formula  symmetry  case  method  remark  calculated bandgap energy [eV]
AuO₈P₃  C2/m  -  AM05  -  3.0
CIn₂Pb  P6₃/mmc  -  HISS  -  0.0
Hf₂O₈SiTi  Cmm2  (001) biaxial strain, ε = -2%  GLLB-SC  -  4.4
In4Al3P5As2  R3m  at 4 GPa  HSE  -  1.7
AlGa₄InN₈Y₂  Amm2  -  HSE  -  2.4
Ca₄SeSr₂Te₅  C2/m  -2% axial strain in the [010] direction  r²SCAN  -  1.9
La₂NiO₆V  R3̄  -  HSE  not the ground state  2.8
CuIn2SbSe2  I-4m2  on the lattice of CuIn2AsSe2  PBEsol0  -  1.0
In2AlGaSe6  P1  +1.5% uniaxial strain along [001]  r²SCAN  -  1.5
ordered Zr₀.₅Ti₀.₅Co  Fm3̄m  -  MS2  -  0.0
In₄S₂Se  R3̄m  -  HISS  -  0.0
Ru4CuAl5  P4/mmm  -  LDA (VWN)  -  0.0